DFT results

* single O atom inserted into amorphous Ta36Si14N50, avg. over cells, w/o tunneling: r2SCAN + harmonic transition-state theory (remark: not checked against measurements; a most stable site has a host atom moved to another place, and a lower one may have been missed; one hop may have a higher saddle; the chain of hops may not join up in DFT; leaves out a cell with no converged saddle; for H in metallic glasses such barriers are mostly above the measured ones; a learned potential made the glass; may be off by several orders of magnitude) log10 of the diffusivity in m²/s (25 °C) -52.4, log10 of the diffusivity in m²/s (100 °C) -43.2, log10 of the diffusivity in m²/s (400 °C) -26.9
* PtAl2 (platinum dialuminide) [Fm-3m, cubic], interstitial oxygen (O(i)) diffusion: RPBE + harmonic transition-state theory on rescaled r2SCAN geometries and vibrations (remark: not checked against measurements; the lowest interstitial has a host atom off its site, which may take a high barrier to reach; in the undisturbed crystal it would dissolve less, bind to vacancies more strongly and perhaps move faster; reaching this path from the most stable site may cost more) log10 of the diffusivity in m²/s (100 °C) -16.7, log10 of the diffusivity in m²/s (400 °C) -12.6, log10 of the diffusivity in m²/s (800 °C) -10.8, activation energy of diffusion (Arrhenius slope at 400 °C) 0.66 eV, log10 of the diffusion prefactor D0 in m²/s (400 °C) -7.7
* single Cl atom inserted into amorphous Al60Ti40, avg. over cells, w/o tunneling: RPBE + harmonic transition-state theory on rescaled r2SCAN geometries and vibrations (remark: not checked against measurements; a site's energy may be too low, if the glass itself settled; a most stable site has a host atom moved to another place, and a lower one may have been missed; the glass itself settled at a site, which makes this unsure; the chain of hops may not join up in DFT; mostly host atoms move at a saddle, so the prefactor is poor; for H in metallic glasses such barriers are mostly above the measured ones; a learned potential made the glass; may be off by several orders of magnitude) log10 of the diffusivity in m²/s (25 °C) -38.9, log10 of the diffusivity in m²/s (100 °C) -32.5, log10 of the diffusivity in m²/s (400 °C) -21.1
* NbAl3 (niobium trialuminide) [I4/mmm, tetragonal], interstitial chlorine (Cl(i)) diffusion, fast-diffusion direction, parallel to the (001) plane: RPBE + harmonic transition-state theory on rescaled r2SCAN geometries and vibrations (remark: not checked against measurements; most of the impurity would be trapped at vacancies, so a measured diffusivity would be lower) log10 of the diffusivity in m²/s (100 °C) -16.1, log10 of the diffusivity in m²/s (400 °C) -12.0, log10 of the diffusivity in m²/s (800 °C) -10.1, activation energy of diffusion (Arrhenius slope at 400 °C) 0.69 eV, log10 of the diffusion prefactor D0 in m²/s (400 °C) -6.8
* W (tungsten) [Pm-3n, cubic], interstitial bromine (Br(i)) diffusion: RPBE + harmonic transition-state theory on rescaled r2SCAN geometries and vibrations (remark: not checked against measurements; the small cell strains the saddle, raising its energy; most of the impurity would be trapped at vacancies, so a measured diffusivity would be lower) log10 of the diffusivity in m²/s (100 °C) -16.0, log10 of the diffusivity in m²/s (400 °C) -11.6, log10 of the diffusivity in m²/s (800 °C) -9.6, activation energy of diffusion (Arrhenius slope at 400 °C) 0.72 eV, log10 of the diffusion prefactor D0 in m²/s (400 °C) -6.2
* TaN [P-62m], He migration by the interstitial mechanism, in the fastest direction, along [001]: r2SCAN + harmonic transition-state theory (remark: not checked against measurements; most of the impurity would be trapped at vacancies, so a measured diffusivity would be lower) log10 of the diffusivity in m²/s (100 °C) -9.2, log10 of the diffusivity in m²/s (400 °C) -8.1, log10 of the diffusivity in m²/s (800 °C) -7.6, activation energy of diffusion (Arrhenius slope at 400 °C) 0.17 eV, log10 of the diffusion prefactor D0 in m²/s (400 °C) -6.8
* TiC (titanium carbide) [Fm-3m, cubic], interstitial nitrogen (N(i)) diffusion, at the energy minimum N displaces one C atom and sits on its lattice site: r2SCAN+rVV10 + harmonic transition-state theory on rescaled r2SCAN geometries and vibrations (remark: not checked against measurements; the lowest interstitial has a host atom off its site, which may take a high barrier to reach; in the undisturbed crystal it would dissolve less, bind to vacancies much more strongly and perhaps move faster; most of the impurity would be trapped at vacancies, so a measured diffusivity would be lower) log10 of the diffusivity in m²/s (100 °C) -48.7, log10 of the diffusivity in m²/s (400 °C) -30.4, log10 of the diffusivity in m²/s (800 °C) -21.9, activation energy of diffusion (Arrhenius slope at 400 °C) 3.04 eV, log10 of the diffusion prefactor D0 in m²/s (400 °C) -7.6
* Pd (palladium) [Fm-3m, cubic], interstitial argon (Ar(i)) diffusion, at the energy minimum Ar displaces one Pd atom and sits on its lattice site: PBEsol + harmonic transition-state theory on rescaled r2SCAN geometries and vibrations (remark: not checked against measurements; run without spin, though r2SCAN would give the crystal moments; the small cell strains the interstitial, raising its energy; the small cell strains the saddle, raising its energy; a lower path may have been missed; most of the impurity would be trapped at vacancies, so a measured diffusivity would be lower; reaching this path from the most stable site may cost more) log10 of the diffusivity in m²/s (100 °C) -8.1, log10 of the diffusivity in m²/s (400 °C) -7.7, log10 of the diffusivity in m²/s (800 °C) -7.6, activation energy of diffusion (Arrhenius slope at 400 °C) 0.05 eV, log10 of the diffusion prefactor D0 in m²/s (400 °C) -7.4
* NiSi [Pnma], O migration by the interstitial mechanism, in the fastest direction, along [010]: RPBE + harmonic transition-state theory on rescaled r2SCAN geometries and vibrations (remark: not checked against measurements) log10 of the diffusivity in m²/s (100 °C) -12.4, log10 of the diffusivity in m²/s (400 °C) -9.8, log10 of the diffusivity in m²/s (800 °C) -8.8, activation energy of diffusion (Arrhenius slope at 400 °C) 0.40 eV, log10 of the diffusion prefactor D0 in m²/s (400 °C) -6.8
* Ta2AlC [P63/mmc, hexagonal], interstitial chlorine (Cl(i)) diffusion, fast-diffusion direction, parallel to the (001) plane: RPBE + harmonic transition-state theory on rescaled r2SCAN geometries and vibrations (remark: not checked against measurements) log10 of the diffusivity in m²/s (100 °C) -35.2, log10 of the diffusivity in m²/s (400 °C) -22.1, log10 of the diffusivity in m²/s (800 °C) -16.1, activation energy of diffusion (Arrhenius slope at 400 °C) 2.17 eV, log10 of the diffusion prefactor D0 in m²/s (400 °C) -5.9
* Ti2CN [I41/amd, tetragonal], interstitial boron (B(i)) diffusion, fast-diffusion direction, parallel to the (001) plane: RPBE + harmonic transition-state theory on rescaled r2SCAN geometries and vibrations (remark: not checked against measurements; most of the impurity would be trapped at vacancies, so a measured diffusivity would be lower) log10 of the diffusivity in m²/s (100 °C) -22.1, log10 of the diffusivity in m²/s (400 °C) -15.3, log10 of the diffusivity in m²/s (800 °C) -12.1, activation energy of diffusion (Arrhenius slope at 400 °C) 1.13 eV, log10 of the diffusion prefactor D0 in m²/s (400 °C) -6.8
* Ta (tantalum) [P42/mnm, tetragonal], interstitial helium (He(i)) diffusion, slowest diffusion direction, almost isotropic: PBEsol + harmonic transition-state theory on rescaled r2SCAN geometries and vibrations (remark: not checked against measurements) log10 of the diffusivity in m²/s (100 °C) -13.2, log10 of the diffusivity in m²/s (400 °C) -10.0, log10 of the diffusivity in m²/s (800 °C) -8.7, activation energy of diffusion (Arrhenius slope at 400 °C) 0.52 eV, log10 of the diffusion prefactor D0 in m²/s (400 °C) -6.1
* TiTaN2 [I41/amd, tetragonal], interstitial hydrogen (H(i)) diffusion, [001] direction, where diffusion is slowest, tunnelling not included: PBEsol + harmonic transition-state theory on rescaled r2SCAN geometries and vibrations (remark: not checked against measurements; the real crystal is probably full of vacancies, unlike this ideal one; most of the impurity would be trapped at vacancies, so a measured diffusivity would be lower) log10 of the diffusivity in m²/s (100 °C) -16.1, log10 of the diffusivity in m²/s (400 °C) -11.5, log10 of the diffusivity in m²/s (800 °C) -9.4, activation energy of diffusion (Arrhenius slope at 400 °C) 0.76 eV, log10 of the diffusion prefactor D0 in m²/s (400 °C) -5.8
* Mo [Im-3m], I migration by the interstitial mechanism: RPBE + harmonic transition-state theory on rescaled r2SCAN geometries and vibrations (remark: not checked against measurements; the small cell strains the interstitial, raising its energy; the small cell strains the saddle, raising its energy; most of the impurity would be trapped at vacancies, so a measured diffusivity would be lower) log10 of the diffusivity in m²/s (100 °C) -15.1, log10 of the diffusivity in m²/s (400 °C) -11.9, log10 of the diffusivity in m²/s (800 °C) -10.4, activation energy of diffusion (Arrhenius slope at 400 °C) 0.53 eV, log10 of the diffusion prefactor D0 in m²/s (400 °C) -8.0
* IrSi (iridium monosilicide) [Pnma, orthorhombic], interstitial helium (He(i)) diffusion, He displaces a lattice Si atom and takes its site en route, slowest direction [001]: RPBE + harmonic transition-state theory on rescaled r2SCAN geometries and vibrations (remark: not checked against measurements; the barrier within one plane is at rougher settings; one hop wasn't confirmed by a DFT saddle, so a barrier may be higher; most of the impurity would be trapped at vacancies, so a measured diffusivity would be lower) log10 of the diffusivity in m²/s (100 °C) -24.7, log10 of the diffusivity in m²/s (400 °C) -16.0, log10 of the diffusivity in m²/s (800 °C) -12.0, activation energy of diffusion (Arrhenius slope at 400 °C) 1.45 eV, log10 of the diffusion prefactor D0 in m²/s (400 °C) -5.2
* Mo2C (dimolybdenum carbide) [Pbcn, orthorhombic], interstitial sulfur (S(i)) diffusion, resting configuration: S substituting for C, displaced C atom pushed off its site, minimum-diffusivity direction [010]: PBEsol + harmonic transition-state theory on rescaled r2SCAN geometries and vibrations (remark: not checked against measurements; the lowest interstitial has a host atom off its site, which may take a high barrier to reach; in the undisturbed crystal it would dissolve less, bind to vacancies more strongly and perhaps move faster; one saddle of the network is mostly a move of host atoms, with an assumed prefactor; most of the impurity would be trapped at vacancies, so a measured diffusivity would be lower; reaching this path from the most stable site may cost more) log10 of the diffusivity in m²/s (100 °C) -43.2, log10 of the diffusivity in m²/s (400 °C) -27.1, log10 of the diffusivity in m²/s (800 °C) -19.6, activation energy of diffusion (Arrhenius slope at 400 °C) 2.68 eV, log10 of the diffusion prefactor D0 in m²/s (400 °C) -7.0
* Ti2AlC [P63/mmc], N migration by the interstitial mechanism, in the slowest direction, along [001]: RPBE + harmonic transition-state theory on rescaled r2SCAN geometries and vibrations (remark: not checked against measurements; most of the impurity would be trapped at vacancies, so a measured diffusivity would be lower; reaching this path from the most stable site may cost more) log10 of the diffusivity in m²/s (100 °C) -49.7, log10 of the diffusivity in m²/s (400 °C) -29.8, log10 of the diffusivity in m²/s (800 °C) -20.5, activation energy of diffusion (Arrhenius slope at 400 °C) 3.32 eV, log10 of the diffusion prefactor D0 in m²/s (400 °C) -5.0
* Ti [P63/mmc], He migration by the interstitial mechanism, in the fastest direction, along [001]: RPBE + harmonic transition-state theory on rescaled r2SCAN geometries and vibrations (remark: not checked against measurements) log10 of the diffusivity in m²/s (100 °C) -9.1, log10 of the diffusivity in m²/s (400 °C) -7.4, log10 of the diffusivity in m²/s (800 °C) -6.6, activation energy of diffusion (Arrhenius slope at 400 °C) 0.28 eV, log10 of the diffusion prefactor D0 in m²/s (400 °C) -5.3
* RhAl [Pm-3m], I migration by the interstitial mechanism: r2SCAN+rVV10 + harmonic transition-state theory on rescaled r2SCAN geometries and vibrations (remark: not checked against measurements; the small cell strains the interstitial, raising its energy; the small cell strains the saddle, raising its energy; most of the impurity would be trapped at vacancies, so a measured diffusivity would be lower) log10 of the diffusivity in m²/s (100 °C) -17.0, log10 of the diffusivity in m²/s (400 °C) -12.6, log10 of the diffusivity in m²/s (800 °C) -10.6, activation energy of diffusion (Arrhenius slope at 400 °C) 0.73 eV, log10 of the diffusion prefactor D0 in m²/s (400 °C) -7.2
* NiSi2 (nickel disilicide) [Fm-3m, cubic], interstitial fluorine (F(i)) diffusion: r2SCAN + harmonic transition-state theory (remark: not checked against measurements; most of the impurity would be trapped at vacancies, so a measured diffusivity would be lower) log10 of the diffusivity in m²/s (100 °C) -19.0, log10 of the diffusivity in m²/s (400 °C) -13.3, log10 of the diffusivity in m²/s (800 °C) -10.7, activation energy of diffusion (Arrhenius slope at 400 °C) 0.95 eV, log10 of the diffusion prefactor D0 in m²/s (400 °C) -6.2
* TiAlN2 [I41/amd], Ar migration by the interstitial mechanism, at rest Ar takes a site of N and pushes that atom out, in the slowest direction, along [001]: RPBE + harmonic transition-state theory on rescaled r2SCAN geometries and vibrations (remark: not checked against measurements; the small cell strains the interstitial, raising its energy; the small cell strains the saddle, raising its energy; most of the impurity would be trapped at vacancies, so a measured diffusivity would be lower) log10 of the diffusivity in m²/s (100 °C) -37.9, log10 of the diffusivity in m²/s (400 °C) -23.9, log10 of the diffusivity in m²/s (800 °C) -17.4, activation energy of diffusion (Arrhenius slope at 400 °C) 2.32 eV, log10 of the diffusion prefactor D0 in m²/s (400 °C) -6.5
* Ni2Al3 [P-3m1, trigonal], interstitial chlorine (Cl(i)) diffusion, fast-diffusion direction, parallel to the (001) plane: r2SCAN + harmonic transition-state theory (remark: not checked against measurements; the lowest interstitial has a host atom off its site, which may take a high barrier to reach; in the undisturbed crystal it would dissolve less, bind to vacancies much more strongly and perhaps move faster; the barrier for three-dimensional diffusion is at rougher settings; one hop wasn't confirmed by a DFT saddle, so a barrier may be higher; reaching this path from the most stable site may cost more) log10 of the diffusivity in m²/s (100 °C) -22.2, log10 of the diffusivity in m²/s (400 °C) -15.5, log10 of the diffusivity in m²/s (800 °C) -12.4, activation energy of diffusion (Arrhenius slope at 400 °C) 1.12 eV, log10 of the diffusion prefactor D0 in m²/s (400 °C) -7.1
* single B atom inserted into amorphous WN, avg. over cells, w/o tunneling: RPBE + harmonic transition-state theory on rescaled r2SCAN geometries and vibrations (remark: not checked against measurements; a most stable site has a host atom moved to another place, and a lower one may have been missed; one hop may have a higher saddle; an unconverged hop may be higher; for H in metallic glasses such barriers are mostly above the measured ones; a learned potential made the glass; may be off by several orders of magnitude) log10 of the diffusivity in m²/s (25 °C) -56.9, log10 of the diffusivity in m²/s (100 °C) -46.8, log10 of the diffusivity in m²/s (400 °C) -28.8
* HfN (hafnium nitride) [Fm-3m, cubic], interstitial chlorine (Cl(i)) diffusion, at the energy minimum Cl displaces one N atom and sits on its lattice site: r2SCAN+rVV10 + harmonic transition-state theory on rescaled r2SCAN geometries and vibrations (remark: not checked against measurements; the small cell strains the interstitial, raising its energy; the small cell strains the saddle, raising its energy; most of the impurity would be trapped at vacancies, so a measured diffusivity would be lower) log10 of the diffusivity in m²/s (100 °C) -35.1, log10 of the diffusivity in m²/s (400 °C) -22.7, log10 of the diffusivity in m²/s (800 °C) -16.9, activation energy of diffusion (Arrhenius slope at 400 °C) 2.07 eV, log10 of the diffusion prefactor D0 in m²/s (400 °C) -7.2